Simulation summary

| Compound | Theory | Remark | Result |
|---|---|---|---|
| the Σ59 (7-13)[11-2] symmetric tilt grain boundary in fcc Au | RPBE | the same calculation in r2SCAN missed its lab check; a lower structure may exist | grain boundary energy 0.362 J/m² |
| Σ19 (331)[1-10] symmetric tilt grain boundary in fcc Ir | DFT (r2SCAN) | this method missed its lab check | grain boundary energy 1.421 J/m²; excess volume per area 0.33 Å |
| asymmetric 22.6° grain boundary (13 -11 3)/(7 13 -9) (Σ13) in CsCl-type NiAl | DFT (PBEsol) | not checked against measurements | grain boundary energy 1.22 J/m² |
| Σ3 (111)[1-10] symmetric tilt grain boundary in diamond-cubic Si | hybrid DFT (HSE06) | not checked against measurements | grain boundary energy 0.025 J/m² |
| asymmetric 61.9° grain boundary (1 -5 5)/(-7 -1 1) (Σ17) in fcc Cu | DFT (r2SCAN) | not checked against measurements | grain boundary energy 0.64 J/m² |
| asymmetric 54.0° grain boundary (-2 -11 8)/(-4 -1 2) (Σ63) in L12 Al3Sc | DFT (PBEsol) | not checked against measurements | grain boundary energy 1.13 J/m² |
| twin boundary on (31-43) in hcp Ti | RPBE | the same calculation in r2SCAN missed its lab check; may depend on the cell's size; the boundary is a wide layer | grain boundary energy 0.686 J/m² |
| (30-31)[1-210] symmetric tilt grain boundary in AlB2-type TiB2 | DFT (PBEsol) | not checked against measurements | grain boundary energy 2.863 J/m² |
| Σ19 (532)[-111] symmetric tilt grain boundary in fcc Al | DFT (r2SCAN) | this method missed its lab check | grain boundary energy 0.654 J/m²; excess volume per area 0.45 Å |
| Σ17 (223)[1-10] symmetric tilt grain boundary in fluorite CoSi2 | RPBE | not checked against measurements; may include another fault beside the boundary; a lower structure may exist; may depend on the cell's size; the boundary is a wide layer | grain boundary energy 1.059 J/m² |
| (33-61) TB in TaN (WC structure) | DFT (r2SCAN) | not checked against measurements | grain boundary energy 2.875 J/m²; excess volume per area 0.58 Å |
| Σ31 (651)[-111] symmetric tilt grain boundary in CsCl-type RuAl | RPBE | not checked against measurements | grain boundary energy 1.399 J/m² |
| the (31-44) twin boundary in WC-type WC | DFT (r2SCAN) | not checked against measurements | grain boundary energy 3.956 J/m²; excess volume per area 0.24 Å |
| Σ11 (7 7 10)/(1 1 14)[1-10] asymmetric tilt grain boundary in bcc Ta | DFT (PBEsol) | the same calculation in r2SCAN missed its lab check; a lower structure may exist; may depend on the cell's size | grain boundary energy 1.403 J/m² |
| Σ19 (331)[1-10] symmetric tilt grain boundary in diamond-cubic Ge | DFT (PBEsol) | not checked against measurements | grain boundary energy 0.226 J/m² |
| W (bcc) Sigma 13 (510)[001] STGB | DFT (PBEsol) | the same calculation in r2SCAN missed its lab check | grain boundary energy 2.357 J/m² |